Ta$_{3}$CoAl$_{2}$C (Fd-3m) was studied in PBE, where its maximum site-projected spin moment equals 0.000 μB.
A 2D sheet of tungsten disulfide was studied in MACE-MPA-0 (machine-learned potential) (remark: without LO-TO splitting), where its highest optical phonon frequency at Γ equals 421 cm-1.